GFN1-xTB (tight binding) predicts that BN [P-6m2] (+2% uniaxial strain along [1-100]) (remark: doubtful) has an average electron effective mass of 1.44 m₀.

DFT-r2SCAN predicts that tetragonal Cs$_{2}$InH$_{5}$ [#123] has an average electron effective mass of 0.42 m₀.

DFT-PBEsol predicts that tetragonal ordered ZnSe$_{0.2}$Te$_{0.8}$ [#119] has an average electron effective mass of 0.09 m₀.

vdW-DF-cx predicts that N [Immm] has an average electron effective mass of 2.56 m₀.

GFN1-xTB (tight binding) gives pyrite-type SiN$_{2}$ an average electron effective mass of 1.91 m₀.

DFT (LDA) predicts that InGaB2N4 [I-42m] has an average electron effective mass of 0.30 m₀.

DFT-PBEsol predicts that tetragonal LiHg$_{2}$GaSe$_{4}$ [#82] has an average electron effective mass of 0.09 m₀.

rVV10 predicts that C2N4O4Se3 [C2/c] (on the lattice of C2N4O4S3) (remark: doubtful) has an average electron effective mass of 1.74 m₀.